reaction Al(C2H5)2(EtCp)* → Al(C2H5)2* + (EtCp)* on Al-terminated NiAl(100)
functional: rev-vdW-DF2
d_TS(Al-C), breaking bond: 2.47 Å
ν_imag of the transition state (magnitude, slab frozen): 310 1/cm
net Bader charge of the adsorbate at the transition state: -2.88 e
ZPE correction to the forward barrier: -0.02 eV

reaction Al(N(CH3)2)2(MeCp)* → Al(N(CH3)2)2* + (MeCp)* on Al-terminated D023-ZrAl3(110)
functional: rev-vdW-DF2
d_TS(Al-C), breaking bond: 2.42 Å
ν_imag of the transition state (magnitude, slab frozen): 73 1/cm
net Bader charge of the adsorbate at the transition state: -1.39 e
ZPE correction to the forward barrier: -0.05 eV

splitting of Al(CH3)ClF* into AlClF* + CH3* on the mixed aluminum/ruthenium-terminated RuAl(110) surface
functional: rev-vdW-DF2
d_TS(Al-C), breaking bond: 2.31 Å
ν_imag of the transition state (magnitude, slab frozen): 130 1/cm
net Bader charge of the adsorbate at the transition state: 0.12 e
ZPE correction to the forward barrier: -0.02 eV